We ran PET-OMat-S (machine-learned potential) on GaZnLa2 (P4/mmm) and found that its elastic modulus C44 is 32.89 GPa, its Voigt-Reuss-Hill Poisson ratio ν_VRH is 0.279, its polycrystalline longitudinal sound velocity is 3.502 km s⁻¹, its polycrystalline transverse sound velocity is 1.938 km s⁻¹ and its Debye temperature (elastic) is 214.8 K.